First-principles data

When HfNb2N3 in I4/mmm (+0.5% biaxial strain in the (110) plane) is calculated with DFT-r2SCAN, the strain normal to the (110) plane is -0.198 %.
When HfZr3O8 in I-42m (+1.6% biaxial strain in the (110) plane) is calculated with DFT-PBE, the strain normal to the (110) plane is -1.348 %.